α-cristobalite SiO2(101) surface with 4.9 single silanol groups per nm², band of the bend of OH bonded to Hf and Si (one mode per cell) at the reacting site before the step O-HfCl3* + Me2NNH2 → O-HfCl2(NHNMe2)* + HCl (earlier: HfCl4 binds at O-H and loses Cl as HCl), computational cell 1.6 nm² in area / rev-vdW-DF2 (remark: such values missed their lab check in r2SCAN+rVV10) / harm. freq. 1124 cm⁻¹
gas-phase reaction SiBr4 + (CH3)2NNH2 → SiBr3NHN(CH3)2 + HBr / r²SCAN-D4//ωB97X-D3(BJ) / ΔH of reaction at 298 K 1.7 kJ/mol
amorphous InGaZnO_x (In/Ga/Zn molar ratio 2/1/3), O atom (bonded to 2 In and 2 Zn at 1.99 to 2.24 Å), defect-free, melt-quenched sample 7 / LAK on r²SCAN geometries (remark: such values missed their lab check; a learned potential made the glass) / electric quadrupole coupling constant C_Q of the O-17 nucleus -2.49 MHz
sapphire (Al2O3), complex of a Ga-for-Al substitution and the H interstitial, spin-polarized, total moment 1 μB at charge state 0 and 0 μB at charge state -1 / DFT-HSE06 (remark: one charge is never the lowest (negative U); such values missed their lab check) / emission linewidth at 0 K for electron capture by the 0 charge state 0.81 eV / FWHM at 0 K of the luminescence from hole capture by a centre of charge -1 0.76 eV
a-InGaO (In:Ga = 1:1), In atom (neighbours O at 2.06, 2.10, 2.16 and 2.21 Å; H at 1.80 Å; nearest metal Ga at 3.14 Å; 1.8 Å from the defect) at an O vacancy holding two H (charge 0; as two H on metals; the missing O was bonded to 3 In and 1 Ga; nearest metals In at 1.9 Å, In at 2.1 Å, Ga at 2.4 Å, In at 2.5 Å and In at 3.9 Å) / HSE06 on r²SCAN geometries (remark: such values missed their lab check, which had only other elements; a learned potential made the glass) / ¹¹⁵In C_Q -187 MHz / EFG asymmetry parameter η 0.60
CH3CH2I* → C2H5* + I* on Mo(110) precovered with 1.7 C6H6/nm², slab area 1.75 × 10⁻¹⁴ cm² per cell / RPBE//rev-vdW-DF2 (remark: further bonds break past the saddle) / activation energy from the adsorbed reactant 0.14 eV / activation energy of the reverse reaction from the separately adsorbed products 1.76 eV
ferroelectric orthorhombic HfO2, complex of an Al-for-Hf substitution and an Y-for-Hf substitution, charge -1, spin 1/2, about C1 symmetry, nucleus: Al with 6 O at 1.90 to 2.04 Å, part of the defect, 1.9 Å from the atom with the most spin / DD-PBE0 on HSE06 geometries (remark: this charge is never the stable one; the electron may be partly the host's own; the isotropic part lacks core polarization) / ²⁷Al isotropic hyperfine coupling constant -29.4 MHz / ²⁷Al anisotropic hyperfine constant b (A∥ = a + 2b) 0.91 MHz
bare TiN(100), F atom (bonded to Ti of the surface) of the adsorbed product of the step WF6 → WF5* + F*, coverage 0.86 per nm² / RPBE ΔSCF on r²SCAN+rVV10 geometries (remark: its lab check passed, but had no case like this; the program warned about the relaxation's electronic state; the product may have lower forms) / F 1s BE (vs. E_F, one-point calibration to experiment) 683.86 eV
ordered Hf0.5Zr0.5O2 (Pc, no. 7), complex of a Ta-for-Hf substitution and an Y-for-Zr substitution, polar orthorhombic phase, Hf and Zr in alternate (001) planes, charge -1, spin 1/2, about C1 symmetry, nucleus: Ta with 7 O at 1.95 to 2.29 Å, part of the defect and with the most spin / DFT-HSE06 (remark: transition-metal guests' couplings missed their lab check; much of the isotropic part may be the PAW potential's error; the PAW potential made test molecules' isotropic parts too large; the orbital term is left out, and may be large; the isotropic part lacks core polarization; in a test radical the isotropic part was over 25% off the all-electron value) / A_iso(¹⁸¹Ta) -458 MHz
Al(iPr-amd)(CH3)2 adsorbed on Al/Cu-terminated η2-CuAl(001) (axes b < c < a), iPr-amd: N,N'-diisopropylacetamidinate / rev-vdW-DF2 / minimum adsorbate–surface C–Al distance 2.08 angstrom / minimum adsorbate–surface N–Al distance 2.02 angstrom / maximum Al-C bond length within the adsorbate 2.50 angstrom / d(C–C) in the adsorbate 1.53 angstrom / maximum Al-N bond length within the adsorbate 2.01 angstrom / maximum C-N bond length within the adsorbate 1.58 angstrom
amorphous In-Ga-Zn oxide (In:Ga:Zn = 2:1:1), O atom (bonded to 1 In and 2 Ga; 3.84 Å from the defect) at interstitial H (charge +1; as a hydroxyl; nearest metals Ga at 2.3 Å, In at 2.6 Å, In at 2.8 Å, Ga at 3.1 Å and In at 3.2 Å) / DFT-r2SCAN (remark: such values missed their lab check; a learned potential made the glass; includes a lasting rearrangement of the glass) / electric quadrupole coupling constant C_Q of the O-17 nucleus 6.05 MHz / EFG asymmetry parameter η 0.64
amorphous InGaZnO4 (cooled at 270 K/ps), O atom (neighbours Ga at 1.84 Å (which has 4 O), Zn at 1.97 Å (4 O), In at 2.08 Å (3 O); 2.93 Å from the defect) at an O vacancy with one H 3.5 Å away (charge -1; as H on metal; the missing O was bonded to 1 In and 3 Zn; the metals nearest to the vacant site are In at 1.6 Å, In at 1.8 Å, Zn at 2.0 Å, Zn at 3.6 Å and In at 3.9 Å) / LAK on r²SCAN geometries (remark: such values missed their lab check; a learned potential made the glass; metals trap two of the electrons, and in HSE06 such forms are almost never as stable as charge +1; includes a lasting rearrangement of the glass) / electric quadrupole coupling constant C_Q of the O-17 nucleus 4.62 MHz / EFG asymmetry parameter η 0.58
TS for the homogeneous vapor-phase exchange of ligands that converts ScCl3 and SiF4 into ScCl2F and SiClF3, singlet pathway / ωB97X-D3(BJ) / length of the developing silicon–chlorine bond 2.34 angstrom / Mayer's bond order for the nascent silicon-chlorine bond 0.66
regular interfacial Si-N bond at polar 4H-SiC faces covered by nitrided SiO2, 1.6 Å into the amorphous SiO2 from interface 1, the Si face, (0001), of 4H-SiC against nitrided SiO2, total charge 0, reaction: Si-N + HF → Si-F + H-N / DFT-HSE06 (remark: one path at one site in one model; may include a change elsewhere in the stack; not checked against measurements) / IS energy referenced to the separated reactants, neutral site and gas-phase HF -0.19 eV / transition-state energy relative to the isolated neutral site and gas-phase HF 1.07 eV / final-state energy on the reaction path, measured from the unreacted neutral site and isolated HF -0.25 eV
(CH3)2NNH2(a) → CH3N(CH2)NH2(a) + H(a) on Ir(111) precovered with 1.9 hexafluoroacetylacetonato ligands/nm², 1.61 nm² cell, hfac: hexafluoroacetylacetonate / harmonic transition-state theory on r²SCAN+rVV10//rev-vdW-DF2 (remark: the same calculation in rev-vdW-DF2 missed its lab check on clean surfaces' barriers; may be too fast, as any rise to the separated fragments isn't counted) / log10(k_f/s⁻¹) at 200 °C 5.8 / log10(k_f/s⁻¹) at 300 °C 7.1 / log10(k_f/s⁻¹) at 400 °C 8.0
gas-phase protolysis Co(Me-amd)2 + N2H4 → Co(Me-amd)(NH2NH) + HMe-amd, HMe-amd: N,N'-dimethylacetamidine, Me-amd: N,N'-dimethylacetamidinate / transition-state theory with Eckart tunneling on ωB97M-V//ωB97X-D3(BJ) (remark: this method missed its lab check on rates; in ωB97M-V at 300 °C it's limited by the products' separation, so only an upper bound; a ground state's spin is unsure; overstated, as the saddle lies below the reactants) / high-pressure-limit log₁₀(reaction efficiency per collision) at 100 °C -8.8 / high-pressure-limit log₁₀(reaction efficiency per collision) at 200 °C -6.5 / high-pressure-limit log₁₀(reaction efficiency per collision) at 300 °C -4.9 / high-pressure-limit log₁₀(reaction efficiency per collision) at 400 °C -3.9
Sn diffusion in Cu (bulk) / DFT-PBEsol (remark: the same calculation in r2SCAN missed its lab check) / migration energy of the substitutional tin–copper vacancy complex 0.86 eV
beta-N4Si3, Fe interstitial, uncharged, 2 unpaired e⁻ / DFT-PBEsol / distance between Fe and its 6 nearest N neighbours 2.46 angstrom
Si(111), with one OH on each top Si atom, ordered monolayer of the silanetriol C18H40O3Si (O-H* + R-Si(OH)3 → O-Si(OH)2R* + H2O, R = octadecyl), coverage 3.91 molecules nm⁻², 2 per surface cell / r²SCAN+rVV10 on rev-vdW-DF2 geometries (remark: not checked against measurements; the silanes aren't cross-linked) / average reaction energy per adsorbate (uncoated surface and gas as reference, negative = favourable) -2.24 eV
reaction Ru(Me-amd)2(CO)2* → Ru(Me-amd)(CO)2* + Me-amd* on Ru/Si-terminated CsCl-type RuSi(110), Me-amd: N,N'-dimethylacetamidinate / optB88-vdW//rev-vdW-DF2 (remark: this method puts whole depositions too far uphill) / reaction energy with each species adsorbed separately -2.46 eV
Ge(100)-(2×1) with one OH and one H coadsorbed on each dimer in a non-alternating arrangement along the row, surface Ge atom (bonded to H and 2 Ge, and to O of the adsorbate; 1.5 Å below the adsorbate-free surface's top heavy atom) beside reacted N2O (split into N2 (with no bond to the surface) and O (on Ge)), θ = 0.78 nm⁻² / PBEsol ΔSCF on r²SCAN+rVV10 geometries (remark: a 3p hole stands in for the 3d one; other products may be lower) / Ge 3d5/2 core ionization energy (relative to the vacuum level of the surface with no adsorbate, calibrated using one experimental peak) 34.51 eV / ΔE_B(Ge 3d5/2) relative to the substrate line 0.64 eV
clean AlAs(110), neutral P atom on As's site, 1.36 nm² cell / rev-vdW-DF2//r²SCAN+rVV10 (remark: r2SCAN+rVV10 missed its lab check) / surface segregation energy from the 6th atomic layer, negative if favorable 0.22 eV / segregation energy from the sixth atomic layer to the second atomic layer, negative if favourable 0.00 eV / subsurface segregation energy from layer 6 to layer 3, negative if favored 0.03 eV / ΔE_seg (L6 → L4), <0 favourable 0.00 eV
Si2W (I4/mmm, no. 139), interstitial He (He_i) diffusion, direction of minimum diffusion coefficient: [001] / PBEsol + harmonic transition-state theory on rescaled r²SCAN geometries and vibrations (remark: not checked against measurements; most of the impurity would be trapped at vacancies, so a measured diffusivity would be lower) / log10 of the diffusion coefficient in m²/s at 100 °C -24.6 / log10 of the diffusion coefficient in m²/s at 400 °C -16.0 / log10 of the diffusion coefficient in m²/s at 800 °C -12.0 / effective activation energy of diffusivity, −k_B d(ln D)/d(1/T), at 400 °C 1.43 eV / log₁₀ of the diffusivity prefactor in m²/s at 400 °C -5.3
homogeneous gas-phase step Ir(Me-amd)(CO)2 + Cl ⟶ Ir(CH3NC(CH3)NCH2)(CO)2 + HCl, with Me-amd = N,N'-dimethylacetamidinate, Me-amd: N,N'-dimethylacetamidinate / transition-state theory with Eckart tunneling on r²SCAN-D4//ωB97X-D3(BJ) (remark: not checked against measurements; in ωB97M-V at 300 °C it's limited by collisions, so only an upper bound; overstated, as the saddle lies below the reactants; the pair may be trapped as a complex) / decadic logarithm of the reaction rate constant in cm³ per molecule per second at 100 °C in the high-pressure limit -9.4 / decadic logarithm of the reaction rate constant in cm³ per molecule per second at 200 °C in the high-pressure limit -9.4 / decadic logarithm of the reaction rate constant in cm³ per molecule per second at 300 °C in the high-pressure limit -9.3 / decadic logarithm of the reaction rate constant in cm³ per molecule per second at 400 °C in the high-pressure limit -9.3
Si-H bond oxidation by H2O2 together with HF in water, with the Si(OSiH3)2(SiH3)-H cluster representing silicon's native oxide, 3 extra explicit H2O, preassociated etchant at 1 mol/L, multistep oxidation / B3LYP-D4/C-PCM (remark: this method missed its lab check) / Gibbs free energy increase at 25 °C between the two points that define the ωB97M-V barrier 111.3 kJ/mol
Co diffusion along the coincidence interface of Cu(111) with β-Si3N4(0001), 9:1 coincidence cell, rotation angle 0°, Si3N4 strained by -0.3% and -0.3% / RPBE (remark: the same calculation in r2SCAN missed its lab check; an idealized interface) / segregation energy relative to the most stable site in bulk Cu (negative = favourable) -0.34 eV
AsB (F-43m, no. 216), Li_i at the As-terminated core of the 30° Shockley partial, Burgers vector 1/6⟨112⟩, line along ⟨110⟩, glide plane (111), core structure: glide set, with its core atoms paired along the line, one defect per 13.5 Å of line / HSE06 on r²SCAN geometries (remark: the same calculation in r2SCAN missed its lab check in Si; the core shifts or is rebuilt, so it depends on the defects' spacing; includes the potential of a charged line, which depends on the cell) / E_b to the dislocation (E_b > 0 attractive), E_F at midgap, q_core = -1, q_bulk = +1 0.93 eV / segregation energy to the dislocation for charge state +1, sign chosen so that positive means attraction 0.15 eV
unpassivated clean AlSb(110) surface, neutral Ge atom on Al's site, slab model with a 1.61 nm² lateral cell / rev-vdW-DF2//r²SCAN+rVV10 (remark: r2SCAN+rVV10 missed its lab check) / surface segregation energy from the 6th atomic layer, negative if favorable -0.53 eV / segregation energy from the sixth atomic layer to the second atomic layer, negative if favourable -0.11 eV / subsurface segregation energy from layer 6 to layer 3, negative if favored -0.14 eV / ΔE_seg (L6 → L4), <0 favourable -0.02 eV
amorphous InGaZnO_x (In/Ga/Zn molar ratio 1/4/1), O atom (bonded to 2 Ga and 1 Zn at 1.83 to 1.99 Å), defect-free, melt-quenched sample 3 / r²SCAN with semicore states (remark: such values missed their lab check; a learned potential made the glass) / electric quadrupole coupling constant C_Q of the O-17 nucleus 5.83 MHz
Ge segregated to the (21-31) twin boundary of hcp Ru, one impurity atom per 0.93 nm² / DFT-PBEsol (remark: only its sign in r2SCAN was checked against measurements) / Rice-Wang ΔW_sep per solute, no solute migration to a better surface site after cleavage (< 0 embrittling) -1.33 eV
a-GaZnO (Ga:Zn = 1:2), O atom (bonded to 4 Zn at 1.94 to 2.02 Å), defect-free, melt-quenched sample 4 / r²SCAN with semicore states (remark: such values missed their lab check; a learned potential made the glass) / electric quadrupole coupling constant C_Q of the O-17 nucleus -2.50 MHz
amorphous In-Ga-Zn oxide (In:Ga:Zn = 3:1:1), Ga atom (bonded to 4 O; 3.90 Å from the defect) at an O vacancy holding one H (charge +1; as H on metal; the missing O was bonded to 4 In; nearest metals In at 2.1 Å, In at 2.2 Å, In at 2.6 Å, In at 2.6 Å and In at 3.7 Å) / LAK on r²SCAN geometries (remark: such values missed their lab check; a learned potential made the glass; the sign means little, as η is near 1) / C_Q (e²qQ/h) of ⁷¹Ga -24.8 MHz